First-principles data

r2SCAN on r2SCAN+rVV10 geometries gives a vacuum-separated HfO₂ (111) slab containing 8 cation planes and constructed from the cubic structure (space group Fm-3m) (bare, held to its symmetry) (remark: not checked against measurements; keeps its phase only while its symmetry is held) a γ_surf (mean of both faces) of 1.1 J/m^2, an excess energy over the monoclinic bulk crystal (space group P21/c) of 419.1 meV per cation and an absolute vacuum-level difference between the two surfaces of 0.00 eV.